First-principles data

At the DFT code (PBEsol) level, WSe2: monolayer WSe2 with 3 Si added and 2 Se removed, structure 8e84f4 shows an energy from the start of -1.51 eV.
At the PBE level, trigonal CsCu₃Au₆ in P3̄1m shows a density of 10.88 g/cm³, an energy above competing phases of 88 meV/atom, a cohesive energy of 2.99 eV/atom and a states at Fermi level of 0.34 per eV per atom.
At the r²SCAN level, tetragonal thallium(I) pertechnetate shows a volume of 17.9 Å³/atom.
At the r²SCAN level, the (1 0 0) surface of cubic BaRu₃C in Pm3̄m shows a surface energy of 0.25 J/m2.
At the VASP (PBE) level, Cd in GaN shows a level above the valence edge of 0.4078 eV, a log10 of the hole capture coefficient of -7.00 cm³/s, a DLTS peak temperature of 207 K and a radiative electron capture coefficient of 1.87 10⁻¹³ cm³/s.
According to r²SCAN, an interstitial hydrogen atom (Hᵢ) in cubic PrPdCu₄ in F4̄3m (remark: 4f moments left out) has a binding energy of one added H atom of 0.16 eV, a volume that one added H atom takes up of 3.3 Å³ and a change of the cell's net moment with one H atom added of 0.00 μB.
At the PBE+D3 level, trigonal LaZrTaO₆ in P312 shows a volume of 14.4 Å³/atom.
At the r²SCAN+rVV10 level, vacancy-ordered double perovskite K2TiCl6 in Fm-3m shows a density of 2.48 g/cm³, an energy above competing phases of -80 meV/atom and a cohesive energy of 3.78 eV/atom. As measured, K2TiCl6 (Fm-3m) has a density of 2.4 g/cm³ (298 K).